DFT results

- amorphous In-Ga-Zn-O (In:Ga:Zn = 2:3:1), H atom (neighbours Ga at 1.57 Å (which has 3 O); nearest O at 2.49 and 2.64 Å) at an O vacancy holding one H (charge 0; as H on metal; the missing O was bonded to 1 In and 2 Ga; nearest metals In at 2.0 Å, Zn at 2.2 Å, In at 3.1 Å, Ga at 3.2 Å and Ga at 3.2 Å): HSE06 on r²SCAN geometries (remark: not checked against measurements; a learned potential made the glass; this form is never the stable one in HSE06) isotropic ¹H hyperfine coupling 3.9 MHz, principal ¹H hyperfine value (smallest in size) 3.1 MHz, principal ¹H hyperfine value (middle in size) 3.3 MHz, principal ¹H hyperfine value (largest in size) 5.4 MHz
- InGaZnO4 quenched into the amorphous state at 3 K ps⁻¹, H atom (neighbours Zn at 1.74 Å (which has 4 O), In at 2.45 Å (5 O); nearest O at 2.28 and 2.50 Å) with the most spin in its sphere at interstitial H (charge 0; as H on metal; nearest metals Zn at 1.7 Å, In at 2.4 Å, Ga at 2.5 Å, Ga at 2.6 Å and In at 3.0 Å): HSE06 on r²SCAN geometries (remark: a learned potential made the glass; this form is never the stable one in HSE06) isotropic ¹H hyperfine coupling 1023 MHz, principal ¹H hyperfine value (smallest in size) 1021 MHz, principal ¹H hyperfine value (middle in size) 1022 MHz, principal ¹H hyperfine value (largest in size) 1026 MHz
- amorphous In-Zn oxide (In:Zn = 5:1), H atom (neighbours Zn at 1.70 Å (which has 4 O), In at 2.41 Å (4 O); nearest O at 2.34 and 2.62 Å) at an O vacancy holding two H (charge +1; as two H on metals; the missing O was bonded to 3 In; nearest metals In at 2.1 Å, In at 2.1 Å, In at 2.2 Å, Zn at 3.3 Å and Zn at 3.4 Å): LAK on r²SCAN geometries (remark: a learned potential made the glass; the structure isn't a minimum in HSE06; this form is never the stable one in HSE06) isotropic ¹H hyperfine coupling 661 MHz, principal ¹H hyperfine value (smallest in size) 659 MHz, principal ¹H hyperfine value (middle in size) 659 MHz, principal ¹H hyperfine value (largest in size) 664 MHz
- amorphous In-Ga-Zn oxide (In:Ga:Zn = 5:1:6), H atom (neighbours Zn at 1.75 Å (which has 3 O), Zn at 1.87 Å (4 O), In at 2.24 Å (3 O); nearest O at 2.48 and 2.60 Å) at an O vacancy holding one H (charge 0; as H on metal; the missing O was bonded to 2 In and 2 Zn; nearest metals Zn at 1.9 Å, Zn at 2.1 Å, In at 2.1 Å, In at 2.3 Å and In at 3.7 Å): r2SCAN meta-GGA (remark: not checked against measurements; a learned potential made the glass; this form is never the stable one in HSE06) isotropic ¹H hyperfine coupling 324 MHz, principal ¹H hyperfine value (smallest in size) 320 MHz, principal ¹H hyperfine value (middle in size) 322 MHz, principal ¹H hyperfine value (largest in size) 329 MHz
- non-crystalline Ga-Zn oxide of metal composition Ga:Zn = 1:2, H that isn't a hydroxyl's at an O vacancy holding one H (charge 0; with one electron trapped on metals): r2SCAN meta-GGA (remark: not checked against measurements; a learned potential made the glass; such forms are almost never the stable ones; some sites may ionize in a larger cell) isotropic ¹H hyperfine coupling (mean over 10 sites) 20 MHz, isotropic ¹H hyperfine coupling (lowest of 10 sites) 0.0 MHz, isotropic ¹H hyperfine coupling (highest of 10 sites) 57 MHz, scatter (1σ) of the isotropic ¹H hyperfine coupling (over 10 sites) 21 MHz, isotropic ¹H hyperfine coupling (mean over the 3 sites where it's bonded to 1 Ga and 1 Zn) 19 MHz, isotropic ¹H hyperfine coupling (mean over the 3 sites where it's bonded to 2 Zn) 14 MHz
- non-crystalline Ga-Zn oxide of metal composition Ga:Zn = 5:1, H atom (neighbours Ga at 1.57 Å (which has 3 O); nearest O at 2.26 and 2.42 Å) at an O vacancy holding one H (charge 0; as H on metal; the missing O was bonded to 2 Ga and 1 Zn; nearest metals Ga at 1.7 Å, Ga at 1.8 Å, Zn at 2.4 Å, Ga at 2.9 Å and Ga at 3.1 Å): HSE06 on r²SCAN geometries (remark: not checked against measurements; a learned potential made the glass; this form is never the stable one in HSE06) isotropic ¹H hyperfine coupling 4 MHz, principal ¹H hyperfine value (smallest in size) 2.0 MHz, principal ¹H hyperfine value (middle in size) 2.5 MHz, principal ¹H hyperfine value (largest in size) 7.5 MHz
- non-crystalline Ga-Zn oxide of metal composition Ga:Zn = 1:5, H atom (neighbours Zn at 1.82 Å (which has 4 O), Zn at 1.84 Å (4 O); nearest O at 2.49 and 2.49 Å) with the most spin in its sphere at interstitial H (charge 0; as H on metal; nearest metals Zn at 1.8 Å, Zn at 1.8 Å, Zn at 2.7 Å, Zn at 2.9 Å and Zn at 2.9 Å): LAK on r²SCAN geometries (remark: a learned potential made the glass; this form is never the stable one in HSE06) isotropic ¹H hyperfine coupling 652 MHz, principal ¹H hyperfine value (smallest in size) 650 MHz, principal ¹H hyperfine value (middle in size) 652 MHz, principal ¹H hyperfine value (largest in size) 653 MHz
- non-crystalline Ga-Zn oxide of metal composition Ga:Zn = 1:1, H atom (neighbours Zn at 1.73 Å (which has 4 O), Zn at 2.00 Å (4 O); nearest O at 2.56 and 2.62 Å) with the most spin in its sphere at interstitial H (charge 0; as H on metal; nearest metals Zn at 1.7 Å, Zn at 2.0 Å, Ga at 3.0 Å, Ga at 3.1 Å and Ga at 3.1 Å): LAK on r²SCAN geometries (remark: a learned potential made the glass; this form is never the stable one in HSE06) isotropic ¹H hyperfine coupling 754 MHz, principal ¹H hyperfine value (smallest in size) 753 MHz, principal ¹H hyperfine value (middle in size) 754 MHz, principal ¹H hyperfine value (largest in size) 755 MHz
- non-crystalline In-Ga oxide of metal composition In:Ga = 1:2, H that isn't a hydroxyl's at an O vacancy holding one H (charge 0; with one electron trapped on metals): r2SCAN meta-GGA (remark: not checked against measurements; a learned potential made the glass; such forms are almost never the stable ones; some sites may ionize in a larger cell) isotropic ¹H hyperfine coupling (mean over 7 sites) 78 MHz, isotropic ¹H hyperfine coupling (lowest of 7 sites) 9 MHz, isotropic ¹H hyperfine coupling (highest of 7 sites) 176 MHz, scatter (1σ) of the isotropic ¹H hyperfine coupling (over 7 sites) 68 MHz
- amorphous In-Ga-Zn-O (In:Ga:Zn = 1:3:2), H atom (neighbours Ga at 1.62 Å (which has 3 O), Ga at 1.84 Å (3 O); nearest O at 2.83 and 2.90 Å) at an O vacancy holding one H (charge 0; as H on metal; the missing O was bonded to 2 Ga and 1 Zn; nearest metals Ga at 1.8 Å, Ga at 1.9 Å, Zn at 2.6 Å, Ga at 3.5 Å and Zn at 3.6 Å): r2SCAN meta-GGA (remark: not checked against measurements; a learned potential made the glass; this form is never the stable one in HSE06) isotropic ¹H hyperfine coupling 11.4 MHz, principal ¹H hyperfine value (smallest in size) -0.1 MHz, principal ¹H hyperfine value (middle in size) 0.2 MHz, principal ¹H hyperfine value (largest in size) 33.9 MHz
- non-crystalline Ga-Zn oxide of metal composition Ga:Zn = 2:1, H atom (neighbours Ga at 1.65 Å (which has 4 O), Ga at 1.79 Å (4 O); nearest O at 2.47 and 2.49 Å) at an O vacancy holding one H (charge 0; as H on metal; the missing O was bonded to 3 Ga; nearest metals Ga at 1.7 Å, Ga at 1.7 Å, Ga at 2.0 Å, Ga at 3.3 Å and Zn at 3.4 Å): LAK on r²SCAN geometries (remark: not checked against measurements; a learned potential made the glass; this form is never the stable one in HSE06) isotropic ¹H hyperfine coupling 124 MHz, principal ¹H hyperfine value (smallest in size) 116 MHz, principal ¹H hyperfine value (middle in size) 119 MHz, principal ¹H hyperfine value (largest in size) 137 MHz
- amorphous In-Ga-Zn-O (In:Ga:Zn = 3:1:1), H atom (neighbours Zn at 1.70 Å (which has 4 O), Zn at 2.04 Å (4 O); nearest O at 2.28 and 2.31 Å) with the most spin in its sphere at interstitial H (charge 0; as H on metal; nearest metals Zn at 1.7 Å, Zn at 2.0 Å, In at 2.9 Å, In at 3.0 Å and In at 3.2 Å): LAK on r²SCAN geometries (remark: a learned potential made the glass; the structure isn't a minimum in HSE06; this form is never the stable one in HSE06) isotropic ¹H hyperfine coupling 935 MHz, principal ¹H hyperfine value (smallest in size) 930 MHz, principal ¹H hyperfine value (middle in size) 936 MHz, principal ¹H hyperfine value (largest in size) 939 MHz
- amorphous In-Ga-Zn-O (In:Ga:Zn = 1:1:2), H atom (neighbours Ga at 1.66 Å (which has 3 O), Zn at 1.83 Å (3 O), In at 2.20 Å (5 O); nearest O at 2.65 and 2.66 Å) at an O vacancy holding one H (charge 0; as H on metal; the missing O was bonded to 1 In, 1 Ga and 2 Zn; nearest metals Zn at 1.9 Å, Ga at 2.0 Å, In at 2.1 Å, Zn at 2.3 Å and Zn at 3.4 Å): HSE06 on r²SCAN geometries (remark: not checked against measurements; a learned potential made the glass; it may ionize in a larger cell; this form is never the stable one in HSE06) isotropic ¹H hyperfine coupling 5.6 MHz, principal ¹H hyperfine value (smallest in size) 4.6 MHz, principal ¹H hyperfine value (middle in size) 5.2 MHz, principal ¹H hyperfine value (largest in size) 7.1 MHz
- amorphous In-Ga-Zn-O (In:Ga:Zn = 1:2:1), H atom (neighbours Ga at 1.71 Å (which has 3 O); nearest O at 2.25 and 2.35 Å) with the most spin in its sphere at interstitial H (charge 0; as H on metal; nearest metals Ga at 1.7 Å, Ga at 2.7 Å, In at 2.9 Å, Ga at 3.0 Å and Ga at 3.1 Å): LAK on r²SCAN geometries (remark: a learned potential made the glass; this form is never the stable one in HSE06) isotropic ¹H hyperfine coupling 939 MHz, principal ¹H hyperfine value (smallest in size) 931 MHz, principal ¹H hyperfine value (middle in size) 936 MHz, principal ¹H hyperfine value (largest in size) 949 MHz
- non-crystalline In-Zn oxide of metal composition In:Zn = 1:1, H atom (neighbours Zn at 1.82 Å (which has 4 O), Zn at 1.82 Å (4 O); nearest O at 2.35 and 2.65 Å) at interstitial H (charge 0; as H on metal; nearest metals Zn at 1.8 Å, Zn at 1.8 Å, Zn at 2.9 Å, Zn at 3.1 Å and In at 3.6 Å): HSE06 on r²SCAN geometries (remark: a learned potential made the glass; this form is never the stable one in HSE06) isotropic ¹H hyperfine coupling 844 MHz, principal ¹H hyperfine value (smallest in size) 842 MHz, principal ¹H hyperfine value (middle in size) 844 MHz, principal ¹H hyperfine value (largest in size) 846 MHz
- amorphous In-Ga-Zn-O (In:Ga:Zn = 3:1:2), H atom (neighbours Zn at 1.73 Å (which has 4 O); nearest O at 2.24 and 2.44 Å) with the most spin in its sphere at interstitial H (charge 0; as H on metal; nearest metals Zn at 1.7 Å, In at 2.6 Å, In at 2.7 Å, Zn at 3.0 Å and Ga at 3.0 Å): LAK on r²SCAN geometries (remark: a learned potential made the glass; the structure isn't a minimum in HSE06; this form is never the stable one in HSE06) isotropic ¹H hyperfine coupling 1007 MHz, principal ¹H hyperfine value (smallest in size) 1005 MHz, principal ¹H hyperfine value (middle in size) 1008 MHz, principal ¹H hyperfine value (largest in size) 1009 MHz